Simulation summary

Within GGA-PBEsol, B2C2Ti3 [R-3m, No. 166] is found to have a phonon-limited resistivity at 300 K along the best direction of 7.55 μΩ cm, a ratio of the highest to the lowest resistivity by direction of 1.08, a phonon-limited resistivity at 77 K by Ziman's formula of 0.22 μΩ cm, a rise of the phonon-limited resistivity with temperature at 300 K of 0.566 % per K, a Drude lifetime of the electrons at 300 K of 47.2 fs and a plasma energy in PBEsol of 3.62 eV.

Within r²SCAN, AlGa2Ni3 [P-6m2, No. 187] (spin-orbit: if heavy) is found to have a phonon-limited resistivity at 300 K along the best direction of 2.73 μΩ cm, a ratio of the highest to the lowest resistivity by direction of 9.33, a phonon-limited resistivity at 77 K by Ziman's formula in r2SCAN, with any correction for spin-orbit coupling of 0.82 μΩ cm, a rise of the phonon-limited resistivity with temperature at 300 K in r2SCAN, with any correction for spin-orbit coupling of 0.379 % per K, a Drude lifetime of the electrons at 300 K in r2SCAN, with any correction for spin-orbit coupling of 23.5 fs and a plasma energy in r2SCAN, with any correction for spin-orbit coupling of 5.56 eV.

Within r²SCAN, Tb4ZrAl15 [R-3m] is found to have a phonon-limited resistivity at 300 K along the best direction of 21.24 μΩ cm.

Within r²SCAN, GaLiNi [P-3m1, No. 164] (spin-orbit: if heavy) is found to have a phonon-limited resistivity at 300 K along the best direction of 9.11 μΩ cm, a ratio of the highest to the lowest resistivity by direction of 1.03, a phonon-limited resistivity at 77 K by Ziman's formula in r2SCAN, with any correction for spin-orbit coupling of 1.44 μΩ cm, a rise of the phonon-limited resistivity with temperature at 300 K in r2SCAN, with any correction for spin-orbit coupling of 0.371 % per K, a Drude lifetime of the electrons at 300 K in r2SCAN, with any correction for spin-orbit coupling of 13.3 fs and a plasma energy in r2SCAN, with any correction for spin-orbit coupling of 6.30 eV.

cubic perovskite CaH3Ni was studied in GGA-PBEsol, where its phonon-limited resistivity at 300 K along the best direction equals 2.64 μΩ cm, its ratio of the highest to the lowest resistivity by direction equals 1.00, its phonon-limited resistivity at 77 K by Ziman's formula equals 0.14 μΩ cm, its rise of the phonon-limited resistivity with temperature at 300 K equals 0.762 % per K, its Drude lifetime of the electrons at 300 K equals 67.6 fs and its plasma energy in PBEsol equals 5.24 eV.

Within GGA-PBEsol, ScHfN2 [P4/mmm] is found to have a phonon-limited resistivity at 300 K along the best direction of 8.72 μΩ cm, a ratio of the highest to the lowest resistivity by direction of 1.05, a phonon-limited resistivity at 77 K by Ziman's formula of 0.64 μΩ cm, a rise of the phonon-limited resistivity with temperature at 300 K of 0.480 % per K, a Drude lifetime of the electrons at 300 K of 11.4 fs and a plasma energy in PBEsol of 6.89 eV.

C49 Si2Zr was studied in r²SCAN, where its phonon-limited resistivity at 300 K along the best direction equals 12.42 μΩ cm, its ratio of the highest to the lowest resistivity by direction equals 2.76, its phonon-limited resistivity at 77 K by Ziman's formula in r2SCAN equals 1.38 μΩ cm, its rise of the phonon-limited resistivity with temperature at 300 K in r2SCAN equals 0.411 % per K, its Drude lifetime of the electrons at 300 K in r2SCAN equals 20.7 fs and its plasma energy in r2SCAN equals 3.74 eV.

MgMnPd [P4/nmm, No. 129] was studied in GGA-PBEsol, where its phonon-limited resistivity at 300 K along the best direction equals 10.23 μΩ cm, its size of the mean spin polarisation of a current that phonons alone scatter equals 0.00 % and its largest spin polarisation along any direction of a current that phonons alone scatter equals 0.00 %.

Within r²SCAN, CsPt10As3 [Amm2] is found to have a phonon-limited resistivity at 300 K along the best direction of 30.18 μΩ cm, a ratio of the highest to the lowest resistivity by direction of 22.57, a phonon-limited resistivity at 77 K by Ziman's formula in r2SCAN of 9.94 μΩ cm, a rise of the phonon-limited resistivity with temperature at 300 K in r2SCAN of 0.343 % per K, a Drude lifetime of the electrons at 300 K in r2SCAN of 9.8 fs and a plasma energy in r2SCAN of 3.30 eV.

Within r²SCAN, Cu4Ge4Mg2Pm [I4/mmm, No. 139] is found to have a phonon-limited resistivity at 300 K along the best direction of 11.22 μΩ cm, a ratio of the highest to the lowest resistivity by direction of 2.09, a phonon-limited resistivity at 77 K by Ziman's formula in r2SCAN of 2.31 μΩ cm, a rise of the phonon-limited resistivity with temperature at 300 K in r2SCAN of 0.358 % per K, a Drude lifetime of the electrons at 300 K in r2SCAN of 14.3 fs and a plasma energy in r2SCAN of 5.02 eV.

Ag6SeTl [Cmcm, No. 63] was studied in r²SCAN, where its phonon-limited resistivity at 300 K along the best direction equals 9.75 μΩ cm, its ratio of the highest to the lowest resistivity by direction equals 18.21, its phonon-limited resistivity at 77 K by Ziman's formula in r2SCAN equals 3.06 μΩ cm, its rise of the phonon-limited resistivity with temperature at 300 K in r2SCAN equals 0.343 % per K, its Drude lifetime of the electrons at 300 K in r2SCAN equals 19.5 fs and its plasma energy in r2SCAN equals 4.17 eV.

Within GGA-PBEsol, MnCo5Ge2 [P4/mmm] is found to have a phonon-limited resistivity at 300 K along the best direction of 10.53 μΩ cm, a mean spin polarisation of a current that phonons alone scatter of 92 %, a size of the mean spin polarisation of a current that phonons alone scatter of 92 % and a largest spin polarisation along any direction of a current that phonons alone scatter of 94 %.

Mn3Si [I4/mmm] was studied in GGA-PBEsol, where its phonon-limited resistivity at 300 K along the best direction equals 20.37 μΩ cm, its mean spin polarisation of a current that phonons alone scatter equals 30 %, its size of the mean spin polarisation of a current that phonons alone scatter equals 30 % and its largest spin polarisation along any direction of a current that phonons alone scatter equals 84 %.

Within r²SCAN, Pt3Re4 [P-3m1, No. 164] is found to have a phonon-limited resistivity at 300 K along the best direction of 24.56 μΩ cm, a ratio of the highest to the lowest resistivity by direction of 2.24, a phonon-limited resistivity at 77 K by Ziman's formula in r2SCAN of 5.57 μΩ cm, a rise of the phonon-limited resistivity with temperature at 300 K in r2SCAN of 0.350 % per K, a Drude lifetime of the electrons at 300 K in r2SCAN of 4.6 fs and a plasma energy in r2SCAN of 5.91 eV.

Within GGA-PBEsol, ordered YSe0.2S0.8 [I4/m, No. 87] is found to have a phonon-limited resistivity at 300 K along the best direction of 22.79 μΩ cm, a ratio of the highest to the lowest resistivity by direction of 1.17, a phonon-limited resistivity at 77 K by Ziman's formula of 4.42 μΩ cm, a rise of the phonon-limited resistivity with temperature at 300 K of 0.357 % per K, a Drude lifetime of the electrons at 300 K of 5.6 fs and a plasma energy in PBEsol of 5.86 eV.

C3NTi4 [R-3m, No. 166] was studied in r²SCAN, where its phonon-limited resistivity at 300 K along the best direction equals 11.97 μΩ cm.

Within GGA-PBEsol, Fe4Co3 [I4/mmm] is found to have a phonon-limited resistivity at 300 K along the best direction of 2.43 μΩ cm, a mean spin polarisation of a current that phonons alone scatter of 94 %, a size of the mean spin polarisation of a current that phonons alone scatter of 94 % and a largest spin polarisation along any direction of a current that phonons alone scatter of 96 %.

Within r²SCAN, Pd4W [I4/m, No. 87] is found to have a phonon-limited resistivity at 300 K along the best direction of 22.16 μΩ cm, a ratio of the highest to the lowest resistivity by direction of 1.29, a phonon-limited resistivity at 77 K by Ziman's formula in r2SCAN of 4.27 μΩ cm, a rise of the phonon-limited resistivity with temperature at 300 K in r2SCAN of 0.358 % per K, a Drude lifetime of the electrons at 300 K in r2SCAN of 12.2 fs and a plasma energy in r2SCAN of 3.93 eV.

Within r²SCAN, LiRh4Ru7 [P-6m2, No. 187] (spin-orbit: if heavy) is found to have a phonon-limited resistivity at 300 K along the best direction of 7.57 μΩ cm, a ratio of the highest to the lowest resistivity by direction of 8.84, a phonon-limited resistivity at 77 K by Ziman's formula in r2SCAN, with any correction for spin-orbit coupling of 1.24 μΩ cm, a rise of the phonon-limited resistivity with temperature at 300 K in r2SCAN, with any correction for spin-orbit coupling of 0.378 % per K, a Drude lifetime of the electrons at 300 K in r2SCAN, with any correction for spin-orbit coupling of 10.3 fs and a plasma energy in r2SCAN, with any correction for spin-orbit coupling of 6.66 eV.

Within r²SCAN, NiSmZn2 [Cmcm, No. 63] is found to have a phonon-limited resistivity at 300 K along the best direction of 21.58 μΩ cm.

Bi3FeMn5Sb3 [R3, No. 146] was studied in GGA-PBEsol, where its phonon-limited resistivity at 300 K along the best direction equals 25.02 μΩ cm, its mean spin polarisation of a current that phonons alone scatter equals 92 %, its size of the mean spin polarisation of a current that phonons alone scatter equals 92 % and its largest spin polarisation along any direction of a current that phonons alone scatter equals 93 %.

Within r²SCAN, B4MgN2OSc4 [R3m, No. 160] is found to have a phonon-limited resistivity at 300 K along the best direction of 38.60 μΩ cm.

Within r²SCAN, Ag3Au2Rb [P6/mmm, No. 191] is found to have a phonon-limited resistivity at 300 K along the best direction of 4.73 μΩ cm, a ratio of the highest to the lowest resistivity by direction of 3.14, a phonon-limited resistivity at 77 K by Ziman's formula in r2SCAN of 1.96 μΩ cm, a rise of the phonon-limited resistivity with temperature at 300 K in r2SCAN of 0.340 % per K, a Drude lifetime of the electrons at 300 K in r2SCAN of 17.8 fs and a plasma energy in r2SCAN of 5.63 eV.

Within GGA-PBEsol, BeScSi [P6_3/mmc, No. 194] is found to have a phonon-limited resistivity at 300 K along the best direction of 15.80 μΩ cm, a ratio of the highest to the lowest resistivity by direction of 1.14, a phonon-limited resistivity at 77 K by Ziman's formula of 1.20 μΩ cm, a rise of the phonon-limited resistivity with temperature at 300 K of 0.428 % per K, a Drude lifetime of the electrons at 300 K of 13.2 fs and a plasma energy in PBEsol of 4.75 eV.

FeNiPt [P3_112, No. 151] was studied in GGA-PBEsol, where its phonon-limited resistivity at 300 K along the best direction equals 4.28 μΩ cm, its mean spin polarisation of a current that phonons alone scatter equals 98 %, its size of the mean spin polarisation of a current that phonons alone scatter equals 98 % and its largest spin polarisation along any direction of a current that phonons alone scatter equals 99 %.

Within r²SCAN, Ag9Au6KRb2 [Cmmm, No. 65] is found to have a phonon-limited resistivity at 300 K along the best direction of 10.66 μΩ cm.

Within GGA-PBEsol, FeCo7 [P-6m2] is found to have a phonon-limited resistivity at 300 K along the best direction of 3.70 μΩ cm, a mean spin polarisation of a current that phonons alone scatter of 91 %, a size of the mean spin polarisation of a current that phonons alone scatter of 91 % and a largest spin polarisation along any direction of a current that phonons alone scatter of 93 %.

Within GGA-PBEsol, Be2FeNi [P4/mmm, No. 123] is found to have a phonon-limited resistivity at 300 K along the best direction of 9.45 μΩ cm, a mean spin polarisation of a current that phonons alone scatter of 67 %, a size of the mean spin polarisation of a current that phonons alone scatter of 67 % and a largest spin polarisation along any direction of a current that phonons alone scatter of 71 %.

Within r²SCAN, Al4CaGe4MgZn4 [P3m1, No. 156] is found to have a phonon-limited resistivity at 300 K along the best direction of 14.56 μΩ cm.

Within r²SCAN, NbIn4S2 [P-3m1] (spin-orbit: if heavy) is found to have a phonon-limited resistivity at 300 K along the best direction of 29.76 μΩ cm, a ratio of the highest to the lowest resistivity by direction of 16.88, a phonon-limited resistivity at 77 K by Ziman's formula in r2SCAN, with any correction for spin-orbit coupling of 9.25 μΩ cm, a rise of the phonon-limited resistivity with temperature at 300 K in r2SCAN, with any correction for spin-orbit coupling of 0.348 % per K, a Drude lifetime of the electrons at 300 K in r2SCAN, with any correction for spin-orbit coupling of 4.1 fs and a plasma energy in r2SCAN, with any correction for spin-orbit coupling of 5.22 eV.

Within GGA-PBEsol, Co6CuGaNi8 [I4/mmm, No. 139] is found to have a phonon-limited resistivity at 300 K along the best direction of 3.82 μΩ cm, a mean spin polarisation of a current that phonons alone scatter of 93 %, a size of the mean spin polarisation of a current that phonons alone scatter of 93 % and a largest spin polarisation along any direction of a current that phonons alone scatter of 93 %.

Within GGA-PBEsol, LiN4Zr3 [I4/mmm, No. 139] is found to have a phonon-limited resistivity at 300 K along the best direction of 17.49 μΩ cm, a ratio of the highest to the lowest resistivity by direction of 1.58, a phonon-limited resistivity at 77 K by Ziman's formula of 1.21 μΩ cm, a rise of the phonon-limited resistivity with temperature at 300 K of 0.479 % per K, a Drude lifetime of the electrons at 300 K of 11.1 fs and a plasma energy in PBEsol of 4.71 eV.